Crystal; Case; Theory; Remark; Mean distance from H to 3 Be neighbours (for the defect's H) [Å]; Net spin moment [μB]
alpha-beryllia; nearest-neighbor V_O–H_i pair, defect charge +1, point group C3v; DFT-r2SCAN; the H fills the vacancy; 1.781; 0